Formula; Symmetry; Functional; Result
SrCu5As2; Immm; r²SCAN; "mean atoms-in-molecules (AIM) charge on Sr 1.39 e; mean atoms-in-molecules (AIM) charge on Cu 0.03 e; mean atoms-in-molecules (AIM) charge on As -0.76 e"
V3CP; Cmcm; r²SCAN; "mean atoms-in-molecules (AIM) charge on V 1.14 e; mean atoms-in-molecules (AIM) charge on C -1.81 e; mean atoms-in-molecules (AIM) charge on P -1.61 e"
MnNi12Ge3; P4/mmm; r²SCAN; "mean atoms-in-molecules (AIM) charge on Mn 0.70 e; mean atoms-in-molecules (AIM) charge on Ni -0.11 e; mean atoms-in-molecules (AIM) charge on Ge 0.20 e"
Sr2ScS3; P-3m1; r²SCAN; "mean atoms-in-molecules (AIM) charge on Sr 1.46 e; mean atoms-in-molecules (AIM) charge on Sc 1.71 e; mean atoms-in-molecules (AIM) charge on S -1.55 e"
Sb2O(SO4)(TeO3); P-1; r²SCAN; "mean atoms-in-molecules (AIM) charge on Sb 2.05 e; mean atoms-in-molecules (AIM) charge on Te 2.50 e; mean atoms-in-molecules (AIM) charge on S 4.05 e; mean atoms-in-molecules (AIM) charge on O -1.33 e"
Pt2ZnAl2; P4/mbm; r²SCAN; "mean atoms-in-molecules (AIM) charge on Pt -2.33 e; mean atoms-in-molecules (AIM) charge on Zn 0.41 e; mean atoms-in-molecules (AIM) charge on Al 2.12 e"
CaYCuTe3; Cmcm; r²SCAN+rVV10; "mean atoms-in-molecules (AIM) charge on Ca 1.49 e; mean atoms-in-molecules (AIM) charge on Y 1.84 e; mean atoms-in-molecules (AIM) charge on Cu 0.12 e; mean atoms-in-molecules (AIM) charge on Te -1.15 e"
Ba2CuP2; C2/m; r²SCAN+rVV10; "mean atoms-in-molecules (AIM) charge on Ba 1.26 e; mean atoms-in-molecules (AIM) charge on Cu 0.00 e; mean atoms-in-molecules (AIM) charge on P -1.26 e"
C5H4BrClCuN; P21/c; r²SCAN+rVV10; "mean atoms-in-molecules (AIM) charge on N -1.31 e; mean atoms-in-molecules (AIM) charge on H 0.10 e; mean atoms-in-molecules (AIM) charge on Cu 0.56 e; mean atoms-in-molecules (AIM) charge on C 0.23 e; mean atoms-in-molecules (AIM) charge on Br -0.56 e; mean atoms-in-molecules (AIM) charge on Cl -0.23 e"
Cu3P8S6Cl3; Pnma; r²SCAN; "mean atoms-in-molecules (AIM) charge on Cu 0.55 e; mean atoms-in-molecules (AIM) charge on P 0.49 e; mean atoms-in-molecules (AIM) charge on S -0.60 e; mean atoms-in-molecules (AIM) charge on Cl -0.64 e"
Y2Ag2Zn15; R-3m; r²SCAN; "mean atoms-in-molecules (AIM) charge on Y 1.65 e; mean atoms-in-molecules (AIM) charge on Ag -0.41 e; mean atoms-in-molecules (AIM) charge on Zn -0.16 e"
C26H32N2NiO2S4; P-1; r²SCAN+rVV10; "mean atoms-in-molecules (AIM) charge on N -1.09 e; mean atoms-in-molecules (AIM) charge on H 0.03 e; mean atoms-in-molecules (AIM) charge on Ni 0.58 e; mean atoms-in-molecules (AIM) charge on C 0.11 e; mean atoms-in-molecules (AIM) charge on O -1.14 e; mean atoms-in-molecules (AIM) charge on S 0.01 e"
C6H4Cl2N2NiO; P2/c; r²SCAN+rVV10; "mean atoms-in-molecules (AIM) charge on Ni 1.19 e; mean atoms-in-molecules (AIM) charge on C 0.17 e; mean atoms-in-molecules (AIM) charge on O -0.30 e; mean atoms-in-molecules (AIM) charge on N -0.56 e; mean atoms-in-molecules (AIM) charge on H 0.11 e; mean atoms-in-molecules (AIM) charge on Cl -0.63 e"
CaHf4Pd5; P4/mmm; r²SCAN; "mean atoms-in-molecules (AIM) charge on Ca 1.33 e; mean atoms-in-molecules (AIM) charge on Hf 1.63 e; mean atoms-in-molecules (AIM) charge on Pd -1.57 e"
Tl2Mg(SeO3)2; R-3m; r²SCAN; "mean atoms-in-molecules (AIM) charge on Tl 0.79 e; mean atoms-in-molecules (AIM) charge on Mg 1.77 e; mean atoms-in-molecules (AIM) charge on Se 1.99 e; mean atoms-in-molecules (AIM) charge on O -1.22 e"
Na3Mn4Te6; C2/m; r²SCAN+rVV10; "mean atoms-in-molecules (AIM) charge on Na 0.85 e; mean atoms-in-molecules (AIM) charge on Mn 0.91 e; mean atoms-in-molecules (AIM) charge on Te -1.03 e"
Nb2VCo9; P4/mmm; r²SCAN; "mean atoms-in-molecules (AIM) charge on Nb 1.20 e; mean atoms-in-molecules (AIM) charge on V 1.09 e; mean atoms-in-molecules (AIM) charge on Co -0.39 e"
K6VP4; P63mc; r²SCAN+rVV10; "mean atoms-in-molecules (AIM) charge on K 0.75 e; mean atoms-in-molecules (AIM) charge on V 1.28 e; mean atoms-in-molecules (AIM) charge on P -1.45 e"
La2PdGa12; P4/nbm; r²SCAN; "mean atoms-in-molecules (AIM) charge on La 1.42 e; mean atoms-in-molecules (AIM) charge on Pd -0.96 e; mean atoms-in-molecules (AIM) charge on Ga -0.16 e"
ordered V2W0.5Mo0.5; F-43m; r²SCAN; "mean atoms-in-molecules (AIM) charge on V 0.22 e; mean atoms-in-molecules (AIM) charge on W -0.70 e; mean atoms-in-molecules (AIM) charge on Mo -0.19 e"
Ba2Ca2Bi3; C2/m; r²SCAN+rVV10; "mean atoms-in-molecules (AIM) charge on Ba 1.29 e; mean atoms-in-molecules (AIM) charge on Ca 1.36 e; mean atoms-in-molecules (AIM) charge on Bi -1.77 e"
Zr6PdZn; Pm-3; r²SCAN; "mean atoms-in-molecules (AIM) charge on Zr 0.60 e; mean atoms-in-molecules (AIM) charge on Pd -2.11 e; mean atoms-in-molecules (AIM) charge on Zn -1.48 e"
C9H7BN10; P-1; r²SCAN+rVV10; "mean atoms-in-molecules (AIM) charge on C 0.10 e; mean atoms-in-molecules (AIM) charge on H 0.10 e; mean atoms-in-molecules (AIM) charge on B 2.31 e; mean atoms-in-molecules (AIM) charge on N -0.39 e"
α-P4S3I2; -; r²SCAN+rVV10; "mean atoms-in-molecules (AIM) charge on P 0.52 e; mean atoms-in-molecules (AIM) charge on S -0.60 e; mean atoms-in-molecules (AIM) charge on I -0.14 e"
Cd3Te2S; P3m1; r²SCAN+rVV10; "mean atoms-in-molecules (AIM) charge on Cd 0.71 e; mean atoms-in-molecules (AIM) charge on Te -0.60 e; mean atoms-in-molecules (AIM) charge on S -0.93 e"
BaCuTaSe4; P21/m; r²SCAN+rVV10; "mean atoms-in-molecules (AIM) charge on Ba 1.54 e; mean atoms-in-molecules (AIM) charge on Cu 0.32 e; mean atoms-in-molecules (AIM) charge on Ta 1.75 e; mean atoms-in-molecules (AIM) charge on Se -0.90 e"
BiInSe; Pnma; r²SCAN+rVV10; "mean atoms-in-molecules (AIM) charge on Bi 0.03 e; mean atoms-in-molecules (AIM) charge on In 0.83 e; mean atoms-in-molecules (AIM) charge on Se -0.86 e"
NaSr3Mg8; R3m; r²SCAN; "mean atoms-in-molecules (AIM) charge on Na 0.75 e; mean atoms-in-molecules (AIM) charge on Sr 1.19 e; mean atoms-in-molecules (AIM) charge on Mg -0.54 e"
CrZr3Te8; R-3m; r²SCAN+rVV10; "mean atoms-in-molecules (AIM) charge on Cr 1.00 e; mean atoms-in-molecules (AIM) charge on Zr 1.75 e; mean atoms-in-molecules (AIM) charge on Te -0.78 e"
SrAg2TiS4; I222; r²SCAN; "mean atoms-in-molecules (AIM) charge on Ag 0.40 e; mean atoms-in-molecules (AIM) charge on Sr 1.60 e; mean atoms-in-molecules (AIM) charge on Ti 1.80 e; mean atoms-in-molecules (AIM) charge on S -1.05 e"
Ba2LuCu3O7; Pmmm; r²SCAN; "mean atoms-in-molecules (AIM) charge on Ba 1.55 e; mean atoms-in-molecules (AIM) charge on Lu 2.23 e; mean atoms-in-molecules (AIM) charge on Cu 1.12 e; mean atoms-in-molecules (AIM) charge on O -1.24 e"
La12CuIn3; P4/mmm; r²SCAN; "mean atoms-in-molecules (AIM) charge on La 0.55 e; mean atoms-in-molecules (AIM) charge on Cu -1.39 e; mean atoms-in-molecules (AIM) charge on In -1.72 e"